We ran r²SCAN on r²SCAN+rVV10 geometries on a free-standing (001) slab of monoclinic (P21/c) HfO2 with 6 cation layers (2×1 cell with bare faces: 1 Ce substituted for Hf, 53 Å² cell, dopant layer = 2nd cation layer from the surface) (remark: the same calculation in r2SCAN+rVV10 missed its lab check) and found that its Ce dopant segregation energy referenced to the mid-film position, negative for favorable segregation is -0.138 eV per Ce.